Computed values

pristine (111) facet of Cu, ordered monolayer of the thiol C10H5F17S (R-SH → RS* + ½ H2, R = 1H,1H,2H,2H-perfluorodecyl) / r²SCAN+rVV10 on rev-vdW-DF2 geometries (remark: not checked against measurements; without the metal adatoms that real thiolates bind; a small difference, which magnifies errors) / reaction energy per additional molecule as coverage goes from 2.60 to 3.04 nm⁻² (negative if favourable) -4.1 eV / reaction energy per additional molecule as coverage goes from 3.04 to 3.64 nm⁻² (negative if favourable) -1.8 eV
bare monoclinic HfO2(001), ordered monolayer of the phosphonic acid C18H39O3P (R-PO(OH)2 → RPO3H* + H*, R = octadecyl, H* on a surface anion) / rev-vdW-DF2 (remark: not checked against measurements; a small difference, which magnifies errors; at one density or more, protons moved, so the layer isn't quite the equation's product; at one density or more, includes a rearrangement of the surface) / reaction energy per additional molecule as coverage goes from 2.53 to 3.79 nm⁻² (negative if favourable) -4.5 eV
bare α-Al2O3(0001), ordered monolayer of the carboxylic acid C12H24O2 (R-COOH → RCOO* + H*, R = undecyl, H* on a surface anion) / optB88-vdW on rev-vdW-DF2 geometries (remark: not checked against measurements; a small difference, which magnifies errors) / reaction energy per additional molecule as coverage goes from 2.56 to 3.41 nm⁻² (negative if favourable) -4.5 eV / reaction energy per additional molecule as coverage goes from 3.41 to 5.11 nm⁻² (negative if favourable) -3.2 eV
pristine (110) facet of Mo, ordered monolayer of the thiol C12H26S (R-SH → RS* + ½ H2, R = dodecyl) / rev-vdW-DF2 (remark: not checked against measurements; a small difference, which magnifies errors) / reaction energy per additional molecule as coverage goes from 3.58 to 4.09 nm⁻² (negative if favourable) -3.1 eV / reaction energy per additional molecule as coverage goes from 4.09 to 4.77 nm⁻² (negative if favourable) -3.3 eV
clean (0001) surface of ruthenium, inhibitor layer of (diethylamino)trimethylsilane (bound by SiMe3(NEt2) → SiC7H18N* + ½ H2), 1.57 nm² cell / RPBE//r²SCAN+rVV10 (remark: r2SCAN+rVV10 missed its lab check on layers' densities and losses; a molecule has in effect broken) / incremental reaction energy per molecule from 0 to 0.6 molecules per nm² 1.09 eV / incremental reaction energy per molecule from 0.6 to 1.3 molecules per nm² 1.57 eV
W(110) + (2×1)-O(3-fold hollow) at θ = 1/2, inhibitor layer of (dimethylamino)trimethylsilane (bound by SiMe3(NMe2) → SiC3H9* + C2H6N*), 1.70 nm² cell / optB88-vdW//r²SCAN+rVV10 (remark: r2SCAN+rVV10 missed its lab check on layers' densities and losses; sensitive to the site) / incremental reaction energy per molecule from 0 to 0.6 molecules per nm² -1.84 eV / incremental reaction energy per molecule from 0.6 to 1.2 molecules per nm² -1.62 eV / incremental reaction energy per molecule from 1.2 to 1.8 molecules per nm² -0.52 eV
bare TiN(100), inhibitor layer of butanethiol (bound by BuSH → C4H9S* + ½ H2), 1.78 nm² cell / r²SCAN+rVV10 (remark: this method missed its lab check on layers' densities and losses) / incremental reaction energy per molecule from 0 to 0.6 molecules per nm² -1.57 eV / incremental reaction energy per molecule from 0.6 to 1.1 molecules per nm² -1.62 eV / incremental reaction energy per molecule from 1.1 to 1.7 molecules per nm² -1.61 eV / incremental reaction energy per molecule from 1.7 to 2.2 molecules per nm² -1.77 eV / incremental reaction energy per molecule from 2.2 to 3.4 molecules per nm² -1.41 eV / incremental reaction energy per molecule from 3.4 to 3.9 molecules per nm² -1.05 eV
α-quartz SiO2(0001) surface with a geminal silanol density of 9.7 nm⁻², ordered monolayer of the aminosilane C8H21NSi (O-H* + R-SiMe2(NMe2) → O-SiMe2R* + HNMe2, R = butyl) / rev-vdW-DF2 (remark: not checked against measurements; a small difference, which magnifies errors) / reaction energy per additional molecule as coverage goes from 1.95 to 2.44 nm⁻² (negative if favourable) -0.8 eV / reaction energy per additional molecule as coverage goes from 2.44 to 3.25 nm⁻² (negative if favourable) 0.6 eV